{"compound": "NaSrSb", "space_group": "P-62m", "method": "r²SCAN+rVV10 shifted to the HSE06 gap", "refractive index at long wavelengths": 2.84, "electronic permittivity": 8.09, "refractive index at 589 nm": 3.62, "birefringence at long wavelengths": 0.008, "birefringence at 589 nm": 0.003, "onset of direct absorption at 1 per μm [eV]": 1.90}